formula  symmetry  functional  remark  result
I-copper tungsten selenide  -  HSE06+SOC  -  intrinsic a-axis conductivity normalised by the relaxation time τ at 900 K 0.00011 ×10¹⁸ per Ω m s; σc/τ (undoped, 900 K) 5.4e-05 ×10¹⁸ per Ω m s
TcP3  Pnma  r2SCAN+SOC  The undoped crystal's own electrons and holes change the coefficient by 10 μV/K or more up to 10¹⁹ per cm³ at 600 K and up to 10²⁰ at 900 K, and the second set's often at heavier doping and lower temperature too. Those values, of which some even have their sign reversed, hang on the gap, and on giving electrons and holes the same relaxation time. r2SCAN usually makes a gap too narrow. HSE06 gives these bands a gap of 0.90 eV  undoped electrical conductivity over relaxation time at 300 K 0.00029 ×10¹⁸ per Ω m s; undoped electrical conductivity over relaxation time at 600 K 0.093 ×10¹⁸ per Ω m s; undoped electrical conductivity over relaxation time at 900 K 0.82 ×10¹⁸ per Ω m s
Sn3Se2S2  C2/m  HSE06+SOC  -  undoped electrical conductivity over relaxation time at 600 K 0.00072 ×10¹⁸ per Ω m s; undoped electrical conductivity over relaxation time at 900 K 0.025 ×10¹⁸ per Ω m s
NaNbS2  P6_3/mmc  HSE06+SOC  -  intrinsic a-axis conductivity normalised by the relaxation time τ at 600 K 0.00013 ×10¹⁸ per Ω m s; intrinsic a-axis conductivity normalised by the relaxation time τ at 900 K 0.0094 ×10¹⁸ per Ω m s; σc/τ (undoped, 600 K) 0.00020 ×10¹⁸ per Ω m s; σc/τ (undoped, 900 K) 0.013 ×10¹⁸ per Ω m s